Simulation summary

## copper cadmium indium sulfide CuCd2InS4 (I-42m)
vdW-DF2 results
remark: doubtful: it includes the strain energy of another functional's geometry
E_form: -0.63 eV per atom

## intermetallic Nb2VAu2 (I4/mmm), Mn_V defect, on 1 of 5 sublattice sites
HISS results
density of states within about 0.4 eV of the Fermi energy: 0.454 states/eV per atom

## intermetallic WNi2 (Immm)
PBEsol results
V/N: 12.0 Å3/atom

## TlHClBr (Cm), (010) surface, 10.0 Å film
HISS results
calculated VBM–CBM gap: 4.81 eV

## FeTa2O6 (C2/m), (010) surface, 3.8 Å film
HSE06 results
magnetization M: 0.44 μB/atom

## barium gold bismuth antimonide BaAu2BiSb (P4/nmm), (100)-oriented surface, 4.9-Å-thick slab
LDA results
calculated VBM–CBM gap: 0.00 eV

## intermetallic AuCu5Sn6 (R-3), In_Sn defect, on 1 of 12 sublattice sites
r²SCAN+SOC results
remark: doubtful: it includes the strain energy of another functional's geometry
ΔE_sub: -0.19 eV

## NaLaNiWO6 (P21/m), neutral Vac_O defect (site 4 of 4), supercell of 40 atoms
PBEsol0 results
remark: doubtful
calculated widest band gap in the vicinity of the Fermi level: 1.596 eV

## intermetallic BaMgCu2 (P63/mmc), (10-10)-oriented surface, 7.8-Å-thick slab
HSE12 results
remark: doubtful
density of states within about 0.2 eV of the Fermi energy: 0.380 states/eV per atom

## Pd3Au2Al (Cmmm), (010) surface, 18.6 Å film
LDA results
density of states within about 0.2 eV of the Fermi energy: 0.299 states/eV per atom

## copper gallium bromide CuGaBr4 (C2)
revM06 results
calculated VBM–CBM gap: 5.35 eV

## K2MnCl4Br2 (I4/mmm), (101)-oriented surface, 22.6-Å-thick slab
vdW-DF-C09 results
largest local spin magnetic moment μ_spin: 2.950 μ_B

## CaPS3 (C2/m), two-dimensional crystal, 1 layer thick
MS-B86bl results
electron affinity: 3.86 eV

## intermetallic TaRuFeAl (F-43m), (110)-oriented surface, 4.2-Å-thick slab
r2SCAN results
vacuum work function: 4.54 eV

## intermetallic Y3Ag3Al8 (C2/m), Si_Al defect (5-fold site), on 1 of 16 sublattice sites
r2SCAN results
lattice parameter a: 13.36 Å
unit-cell parameter b: 9.778 Å
cell length c: 4.352 Å
avg. dopant–NN distance (5 neighbors): 2.618 Å
per-atom volume change ΔV/V0: -0.677 %

## YScCS (P63mc)
r2SCAN results
lattice parameter a: 3.583 Å
cell length c: 12.42 Å

## intermetallic Ti2CuAl4 (R3m)
PET-MAD-S 1.6 (machine-learned potential) results
Voigt–Reuss–Hill shear modulus: 29.95 GPa
E_VRH: 81.35 GPa
elastic stiffness constant C11: 118.3 GPa
elastic stiffness constant C12: 87.21 GPa
elastic stiffness constant C13: 58.82 GPa
elastic stiffness constant C33: 230.2 GPa

## Rb2Ni3S4 (Fmmm)
HSE06 results
remark: doubtful: it includes the strain energy of another functional's geometry
E_form: -0.97 eV per atom

## RbKSb2S4 (C2), (100)-oriented surface, 7.6-Å-thick slab
r²SCAN+D3(BJ) results
surface energy per unit area: 0.30 J m⁻²

## yttrium iridium oxide YIrO4 (P21/c), (001)-oriented surface, 3.6-Å-thick slab
HSE06 results
E_vac − E_VBM: 6.06 eV

## intermetallic Mg3TiRh4 (P4/mmm), Pd_Rh defect, on 1 of 16 sublattice sites
PBEsol results
ΔE_sub: -0.40 eV

## Ru6IrAg (P4/mmm), Pt substituting for Ag, 1 in 4
MACE-MPA-0 (machine-learned potential) results
ΔE_sub: -1.99 eV

## Ta4Al2CN (P-3m1), S_N defect, on 1 of 4 sublattice sites
WC results
density of states within about 0.4 eV of the Fermi energy: 0.371 states/eV per atom

## AgInHfS3 (Cmcm), (010) surface, 7.5 Å film
rMS-RPBEl results
E_vac − E_VBM: 4.52 eV